First-principles data

α-cristobalite SiO2 (space group P41212), +2% uniaxial strain along [001] | HSE06 hybrid DFT | average transverse strain: 0.249 %
HfSnPt2Se8 (space group P2/m), +2.4% uniaxial strain along [100], other dimensions held | rVV10 | strain-induced change in total energy: 4.449 meV per atom | σ (uniaxial, tension positive): 2.387 GPa
MoZrP (space group P-62m) | DFT-LDA | near-Fermi-level density of states (DOS, window half-width ≈ 0.2 eV): 0.427 states/eV per atom
aluminum orthoarsenate (AlAsO4) (space group P3_121), (0001) biaxial strain, ε = +0.75% | r2SCAN meta-GGA | frequency of the lowest Γ-point optical mode (negative values denote imaginary frequencies): 48.89 cm^-1
wurtzite magnesium telluride (space group P6_3mc), -3% [11-20] uniaxial strain, lateral dimensions fixed | DD-PBE0 | calculated band gap Eg: 3.70 eV; vs expt.: unstrained MgTe (β, wurtzite, P63mc): band gap 3.49 eV (direct)
Ga3Co4Mn (space group R-3m) | DFT (PBEsol) | near-Fermi-level density of states (DOS, window half-width ≈ 0.2 eV): 0.530 states/eV per atom | spin polarisation near the Fermi level: 51.75 % | max. atomic spin moment ms: 2.908 μB
ZnAu2Cu (space group I-4m2) | MACE-MPA-0 (machine-learned potential) | elastic stiffness constant C44: 22.34 GPa | ν (Hill average): 0.444
D019 Ti3In (space group P63/mmc) | MS-PBEl | atomic volume: 18.1 Å³/atom
Mg2Sc3TiC2Sn2 (space group Fmmm) | DFT (PBEsol) | heat of formation: -0.57 eV per atom
Ru2SiP (space group P4/mmm) | HSE06 hybrid DFT | near-Fermi-level density of states (DOS, window half-width ≈ 0.2 eV): 0.339 states/eV per atom
BiCaBaSbO6 (space group R3) | MACE-MPA-0 (machine-learned potential) | heat of formation: -2.18 eV per atom
MnAs4 (space group P-1) | r2SCAN meta-GGA | highest Γ-point phonon frequency of the simulation cell: 320.2 cm^-1
Cs2NaScH6 (space group Fm-3m) | r2SCAN+D3(BJ) | conduction-band effective mass: 0.95 m₀
Sn3GeO8 (space group R-3) | r2SCAN meta-GGA | atomic volume: 10.4 Å³/atom
W2O2Cl3F3 (space group Pm) | HSE06 hybrid DFT | calculated band gap Eg: 0.00 eV
NbZnLaCaO6 (space group P1) | RS-DDH | calculated smallest valence-to-conduction band gap at the same k-point: 5.375 eV
Cu3Ni3Ru3NbTa2 (space group P-1) | SevenNet-0 (machine-learned potential) (remark: doubtful: it relaxed to a cell whose proportions differ from the given one's by over 8%) | Hill-averaged shear modulus GH: 27.66 GPa | isotropic Young's modulus in the Voigt–Reuss–Hill (VRH) scheme: 79.07 GPa | highest Γ-point phonon frequency of the simulation cell: 209.8 cm^-1 | energy relative to the composition-weighted average of NbRuNiCu and TaRuNiCu in their Pmmm forms: -1.162 meV per atom | ν (Hill average): 0.429 | polycrystalline longitudinal sound velocity: 4.460 km/s
Zn2NiSi (space group I4/mmm) | MACE-MPA-0 (machine-learned potential) | atomic volume: 13.0 Å³/atom
In2GeS (space group I-42d) | optB88-vdW | heat of formation: -0.30 eV per atom
Cu6AgPt (space group P4/mmm) | r2SCAN meta-GGA | atomic volume: 12.7 Å³/atom
Cd4SSe3 (space group Pm), +0.8% biaxial strain in the (001) plane | DFT (PBEsol) | strain-induced change in total energy: 0.781 meV per atom | mean biaxial stress (tension positive): 0.576 GPa
NbTaCN (space group P-3m1), lattice parameters set to TaMoCN values | DFT (PBEsol) | electron-phonon resistivity at 300 K: 31.5 μΩ-cm
tricopper nitride (Cu3N) (space group Pm-3m), +2.4% equibiaxial strain in (110), other strain components zero | HISS | calculated smallest valence-to-conduction band gap at the same k-point: 2.158 eV | strain-induced change in total energy: 12.60 meV per atom | mean biaxial stress (tension positive): 5.745 GPa; vs expt.: Cu3N (Pm-3m): smallest direct gap 1.9 eV (direct Tauc gap, N-rich film sputtered in N2+Ar at 5.0 Pa, surface oxidised, transmission)
MoAgNi2 (space group Pmm2) | HSE06 hybrid DFT | calculated band gap Eg: 0.00 eV